At the GGA-PBE level, TaC (space group P63/mmc) shows a density of states within about 0.2 eV of the Fermi level of 0.420 states/eV per atom and a mean Fermi velocity of 4.692 10⁵ m/s.
According to SevenNet-l3i5 (machine-learned potential), MnPTe3 (space group No. 12) (remark: doubtful: it includes the strain energy of another functional's geometry) has an energy of formation of -0.03 eV/atom.
At the CHGNet 0.3.0 (machine-learned potential) level, wurtzite GaAs shows a lowest optical phonon at the zone centre (negative if imaginary) of 23.89 cm⁻¹.
According to GGA-PBE, ordered NbW0.5Mo0.5 (space group No. 25) (+1% equibiaxial strain in (001)) has a volume of 17.1 Å³/atom.
At the r2SCAN+D3(BJ)-ATM level, Zr4TiO10 (space group Immm) shows an energy of formation of -3.58 eV/atom.
At the GGA-PBE level, Ba2CuSe3 (space group No. 174) shows an energy of formation of -1.05 eV/atom.
At the WC level, ordered In0.5Al0.5N (space group No. 156) (+0.8% equibiaxial strain in (0001)) shows a volume of 13.2 Å³/atom.
At the GGA-PBE level, YSc3Ga2N6 (space group No. 25) shows a volume of 11.6 Å³/atom.